DFT results

WPt5 in R32, neutral Pt vacancy (next to 10 Pt and 2 W), 24-atom cell; DFT-r2SCAN; average outward relaxation of the first-neighbor shell around the defect -0.054 Å; maximum host-atom displacement Δr_max 0.107 Å
Ga5AlP3As3 in P3m1, neutral As vacancy (site 1 of 3), 36-atom cell; DFT-r2SCAN; average outward relaxation of the first-neighbor shell around the defect -0.224 Å; maximum host-atom displacement Δr_max 0.357 Å